Relaxed structures from a DFT study of the aqueous cleavage of the Ge-O bond of Ge(GeH3)(OH)2-OGeH3 (a cluster model of germanium's native oxide) by H3PO4; 3 further explicit waters

They can include metastable forms and fragments. Learned potentials proposed many of the starting structures.

The reactants' complex (3 Ge, 17 H, 10 O and 1 P atoms, singlet), relaxed in B3LYP-D4 in a continuum of water:
31
pbc="F F F"
O -0.885 -0.436 -1.92
Ge -0.413 -1.863 -0.953
O -1.928 -2.195 -0.009
Ge 0.437 -3.736 -2.26
O 0.71 -1.247 0.331
Ge 2.533 -1.036 0.234
O -0.39 0.468 1.882
P -1.057 1.707 1.182
O -2.584 1.678 1.514
O -0.595 2.977 1.97
O -0.751 1.747 -0.283
O 1.822 2.459 -0.915
O -3.818 -0.351 0.553
O 1.898 3.515 1.587
H -0.879 0.376 -1.354
H -1.865 -2.966 0.577
H 0.545 -4.935 -1.309
H 1.811 -3.329 -2.807
H -0.564 -4.003 -3.391
H 2.878 -0.727 -1.229
H 2.814 0.132 1.185
H 3.144 -2.361 0.713
H 0.047 -0.218 1.261
H -3.095 0.877 1.117
H 0.399 3.202 1.866
H 0.88 2.188 -0.791
H 1.804 3.132 -1.612
H -4.249 -0.145 -0.291
H -3.134 -1.039 0.338
H 2.005 3.155 0.667
H 2.478 2.975 2.147

The products' complex (3 Ge, 17 H, 10 O and 1 P atoms, singlet), relaxed in B3LYP-D4 in a continuum of water:
31
pbc="F F F"
O 1.947 -1.369 2.75
Ge 1.554 -0.864 1.077
O 0.836 0.743 1.435
Ge 3.268 -1.002 -0.651
O -0.067 1.567 -0.982
Ge 1.022 2.642 -1.985
O -0.393 -3.444 -1.263
P -0.714 -1.987 -0.66
O -0.153 -1.006 -1.648
O -2.187 -1.912 -0.334
O 0.093 -1.92 0.705
O -3.074 0.054 0.97
O -1.442 0.523 2.901
O -2.63 2.11 -0.497
H 2.542 -2.136 2.775
H 0.517 1.167 0.594
H 3.128 -2.384 -1.3
H 3.006 0.129 -1.649
H 4.627 -0.839 0.045
H 0.208 3.925 -2.21
H 2.283 2.897 -1.147
H 1.324 1.891 -3.289
H -0.797 -4.175 -0.766
H -0.091 0.621 -1.302
H -1.332 -0.226 3.507
H -2.953 0.876 0.363
H -2.711 -0.767 0.439
H -0.572 0.609 2.429
H -2.449 0.201 1.77
H -1.673 1.969 -0.743
H -3.118 2.108 -1.335

The products' complex (3 Ge, 17 H, 10 O and 1 P atoms, singlet), relaxed in B3LYP-D4 in a continuum of water:
31
pbc="F F F"
O -1.645 1.142 -1.115
Ge -1.192 0.191 0.319
O -1.65 -1.511 -0.118
Ge -1.786 0.938 2.564
O -0.092 3.329 -0.985
Ge -0.313 4.311 0.54
O 1.291 -0.23 -2.202
P 1.76 0.291 -0.796
O 2.125 1.73 -0.878
O 2.988 -0.56 -0.32
O 0.628 -0.039 0.235
O 2.512 -3.061 0.017
O 0.073 -3.317 1.16
O -0.166 -2.364 -2.264
H -1.156 2.013 -1.114
H -2.591 -1.713 0.01
H -3.133 1.661 2.459
H -0.661 1.871 3.02
H -1.876 -0.324 3.431
H 0.788 3.894 1.525
H -1.72 3.963 1.048
H -0.203 5.79 0.134
H 0.745 -1.092 -2.232
H 0.76 2.826 -0.967
H 2.802 -1.562 -0.192
H 2.482 -3.506 -0.844
H 1.603 -3.177 0.406
H -0.585 -2.732 0.721
H -0.291 -4.212 1.084
H -0.677 -2.399 -3.088
H -0.821 -2.154 -1.557

An intermediate (3 Ge, 17 H, 10 O and 1 P atoms, singlet), relaxed in B3LYP-D4 in a continuum of water:
31
pbc="F F F"
O -0.119 0.758 1.261
Ge 0.145 -0.97 0.75
O 0.708 -1.941 2.158
Ge 0.037 -1.796 -1.54
O 2.192 -0.574 0.516
Ge 3.415 -0.397 1.897
O -3.536 -0.425 -0.257
P -3.043 -0.626 1.243
O -2.661 0.821 1.78
O -1.736 -1.443 1.227
O -4.155 -1.228 2.02
O -2.095 1.1 -1.953
O 2.578 1.162 -1.433
O 0.167 2.337 -0.956
H 0.087 1.392 0.53
H -0.061 -2.294 2.633
H -1.372 -2.343 -1.801
H 0.359 -0.638 -2.496
H 1.092 -2.906 -1.673
H 2.706 0.353 3.029
H 4.559 0.407 1.267
H 3.813 -1.827 2.268
H -2.946 0.115 -0.854
H 2.578 0.722 -2.297
H 0.056 3.299 -0.919
H -2.73 1.726 -2.338
H -1.8 0.554 -2.701
H 1.713 1.638 -1.385
H -1.672 0.978 1.641
H -0.651 1.979 -1.377
H 2.373 0.067 -0.239
